Simulation summary

We ran r2SCAN+rVV10 on a surface F atom (bonded to Si, and to Hf of the adsorbate; level with the adsorbate-free surface's top heavy atom) beside intact adsorbed Hf(OMe)4 on (0001)-oriented β-Si₃N₄ with 6.0 F per nm² and 6.0 NH per nm² (coverage 0.67 per nm²) (remark: at best metastable, as a reacted form is lower) and found that its F–Si bond length is 1.62 Å and its substrate–adsorbate bond distance d(F–Hf) is 2.38 Å.
We ran r2SCAN+rVV10 on an F atom (bonded to Si) of intact adsorbed SiF4 on TaN(100) (cubic, clean, distorted) (coverage 0.65 per nm²) (remark: the thin slab distorts; the surface is metastable, as it has a lower form; partly dissociated, with a bond stretched by over 18%) and found that its F–Si bond length is 1.60 Å and its vertical distance above the highest heavy atom of the adsorbate-free surface is 3.1 Å.